First-principles data

Compound; System; Theory; Remark; Result
tungsten interstitial in amorphous Al3O3N; q = +4 e, Fermi level in mid-gap, arithmetic mean over the global-minimum sites of the cells; HSE06 on r²SCAN geometries; "not checked against measurements; a learned potential made the glass"; solution energy with a gas-phase W atom as reference -3.84 eV
HCOOH adsorbed on Rh(211) precovered with 1.7 acac per nm²; 1.78 nm² cell, acac: acetylacetonate; r²SCAN+rVV10//rev-vdW-DF2; "the same calculation in rev-vdW-DF2 missed its lab check on clean surfaces; the slab's lower magnetic state isn't used; the clean surface's cell may differ in width"; change in E_ads with respect to the pristine surface (positive = less strongly bound) 0.05 eV
wurtzite aluminum nitride; calcium substitutional on aluminum paired with a calcium substitutional on aluminum (Ca_Al–Ca_Al), charge 0, spin 1, about C1 symmetry, nucleus: Al with 4 N at 1.84 to 1.89 Å, 1.84 Å from the atom with the most spin, mean of 2 alike; DD-PBE0 on HSE06 geometries; -; "²⁷Al quadrupolar coupling constant 4.38 MHz; Voronoi spin population of the atom -0.002 electrons"
adsorbed Ta monomer on Cu(110) stretched biaxially by 3%; -; transition-state theory on RPBE with r²SCAN+rVV10's prefactor; "not checked against measurements; the adatom is metastable, as it's lower once it enters or rearranges the surface; the prefactor is assumed, and may be tenfold off; only a scale, as the barrier is under 3 kT"; "site-exchange rate per path with a top-layer atom, 25 °C 1.1e+11 s⁻¹; site-exchange rate per path with a top-layer atom, 100 °C 2e+11 s⁻¹; site-exchange rate per path with a top-layer atom, 250 °C 3.9e+11 s⁻¹; site-exchange rate per path with a top-layer atom, 400 °C 5.6e+11 s⁻¹"
amorphous ternary oxide containing gallium and zinc in a mole ratio of 2 to 1; "Zn atom (neighbours O at 1.95, 1.99 and 2.01 Å; H at 1.76 Å; nearest metal Ga at 3.00 Å; 1.76 Å from the defect) at an O vacancy holding one H (charge 0; as H on metal; the missing O was bonded to 2 Ga and 1 Zn; nearest metals Ga at 1.8 Å, Zn at 2.0 Å, Ga at 2.4 Å, Ga at 2.6 Å and Zn at 3.2 Å)"; LAK on r²SCAN geometries; "not checked against measurements; a learned potential made the glass; it may ionize in a larger cell; the isotropic part lacks core polarization; this form is never the stable one in HSE06"; "⁶⁷Zn isotropic hf coupling 63.2 MHz; smallest-magnitude principal value of the ⁶⁷Zn hyperfine tensor 58.9 MHz; intermediate-magnitude ⁶⁷Zn A-tensor principal component 60.0 MHz; ⁶⁷Zn hyperfine coupling A_zz (largest-magnitude principal value) 70.7 MHz"
planar-constrained hexagonal h-AlN with 25% of the cations replaced by Mg and 25% by Sn; zero stress, one Al24Mg12Sn12N48 special quasirandom structure (SQS); r²SCAN+rVV10; not checked against measurements; energy relative to the wurtzite-type (B4) structure 202.3 meV per formula unit
complexation of aqueous MoO(OH)3(H2O) by C6H8O7 to form MoO(C6H5O7)(H2O)2 plus 2 H2O; ligand, in any protonation state: citrate; LC-ωPBE-D3(BJ)/SMD//B3LYP-D4 with no outer waters; not checked against measurements, and ωB97M-V/SMD's mean absolute error on binding constants is 9.3 log units; logarithm of the equilibrium constant (log_10 K) at 25 °C 6.9
wurtzite AlN with Hf on 6.25% of the cation sites and compensating vacancies on 2.08% of the cation sites; (0001) film at 0% biaxial strain, one quasi-random Al44Hf3N48 cell, lowest unconstrained path found for polarization reversal in 48 formula units; r²SCAN+rVV10; not checked against measurements; ferroelectric switching barrier 80.6 meV per formula unit